| Formula | Space group | Theory | Modulus of rigidity [GPa] | Modulus of elasticity [GPa] |
|---|---|---|---|---|
| TlY2Cu3O6 (thallium yttrium copper oxide) | C2/m | r2SCAN+U | 28 | 78 |
| CeCmO4 | P21/m | r²SCAN | 50 | 134 |